Computed values

crystal & space group & case & method & remark & surface energy σ [J/m²] & experiment \\
\hline
BiSc6Se3(20-3) surface & P21/m & - & r2SCAN & - & 0.84 & - \\
BaBAsO5(11-20) surface & P3121 & - & r2SCAN+rVV10 & - & 0.71 & - \\
KNaSmNbO5 & P4/nmm & (111) surface & r2SCAN & - & 0.71 & - \\
Cu2SiTe3 & Cc & (001) surface & r2SCAN & may be polar & 0.39 & - \\
brownmillerite Sr2In2O5(010) surface & - & - & r2SCAN & - & 1.13 & - \\
Li2Cu3Zn(11-23) surface & R-3m & - & r2SCAN & - & 1.21 & - \\
Zr2NiAl3(11-23) surface & R-3m & - & r2SCAN & - & 1.92 & - \\
SrFe2(P2O7)2(011) surface & P-1 & - & r2SCAN & may be polar & 0.94 & - \\
Hf3O3N2(110) surface & Cmcm & - & r2SCAN & - & 1.21 & - \\
TaGa2(311) surface & Cmmm & - & r2SCAN & - & 1.05 & - \\
P4Se4(021) surface & P21/c & - & r2SCAN+rVV10 & - & 0.17 & - \\
Zr2TaSi2(221) surface & P4/mbm & - & r2SCAN & - & 2.36 & - \\
HgAs(0001) surface & P-3m1 & - & optB86b-vdW & - & 0.20 & - \\
Zr2Ti3Si4(110) surface & P21/c & - & r2SCAN & - & 2.20 & - \\
Bi2ZnO4 & P4/ncc & (001) surface & r2SCAN & - & 0.40 & - \\
MoAs & P-6m2 & (11-22) surface & r2SCAN & - & 1.72 & - \\
Sc6Te2Se(101) surface & C2/m & - & r2SCAN+rVV10 & - & 1.09 & - \\
inverse perovskite Nd3InN(110) surface & - & - & r2SCAN & - & 1.21 & - \\
ordered In0.875Al0.125P(100) surface & F-43m & - & r2SCAN+rVV10 & - & 1.11 & - \\
Sr2BeSi2O7(100) surface & P-421m & - & r2SCAN & - & 1.20 & - \\
CaO3(211) surface & Aea2 & - & r2SCAN & may be polar & 1.04 & - \\
rock salt InAs(210) surface & Fm-3m & - & r2SCAN & - & 0.50 & InAs (F-43m): surface energy 0.43 J/m² (single crystal, (110) face, indentation) \\
CaTi3N4(110) surface & Pm-3m & - & r2SCAN+rVV10 & - & 1.13 & - \\
wurtz-kesterite Li2ZnSnSe4(011) surface & - & - & r2SCAN+rVV10 & - & 0.41 & - \\